{"formula": "TiSnS4", "sg": "P3m1", "case": "-2% biaxial strain in the (0001) plane", "xc": "rVV10", "remark": "without LO-TO splitting", "highest zone-center phonon [cm-1]": 364}
{"formula": "cubic Hf-W-Cu compound HfWCu4", "sg": "F-43m, #216", "xc": "PET-OMat-S (machine-learned potential)", "longitudinal speed of sound in a polycrystal [km/s]": 4.493, "transverse speed of sound in a polycrystal [km/s]": 2.315, "elastic Debye temperature [K]": 321.4}
{"formula": "tetragonal Zr2Ge (zirconium germanide)", "sg": "I4/mcm, #140", "xc": "LDA", "volume [Å³/atom]": 19}
{"formula": "CoSi2", "sg": "I4/mcm", "observed": "CoSi2 (Fm-3m): density = 4.9 g/cm³ (300 K)", "xc": "r²SCAN", "density [g/cm³]": 5.389, "mean distance to the nearest neighbour [Å]": 2.372, "lattice constant a [Å]": 5.434, "lattice constant c [Å]": 4.805, "mean distance from the Si site to its 5 nearest neighbours [Å]": 2.385}